Simulation summary

Crystal	Symmetry	Functional	Result
rhombohedral C₂CoLiO₆	R3̄, no. 148	r²SCAN	volume 8.5 A^3/atom
tetragonal Au₃Ga₄Gd₂Ir	P4mm, no. 99	r²SCAN	magnetic moment per atom 0.00 Bohr magnetons per atom
tetragonal AlPS₄	P4̄2c, no. 112	r2SCAN+rVV10	computed band gap Eg 2.58 eV
Ra2SrUO6	I4/m	r²SCAN	crystallographic density Dx 8.07 g/cc; energy above the convex hull of competing phases -48 meV/atom; E_coh 6.01 eV/atom